Calculated properties

formula, space group, case, method, calculated band-gap energy [eV], measured
Mg2Cu, P63/mmc, constrained to the Mg2Pd lattice, HSE, 0.00, "unstrained Mg2Cu (Fddd): band gap = 0 eV (metallic, no gap)"
In4AlAsN2Sb2, Cm, -, HSE, 0.00, -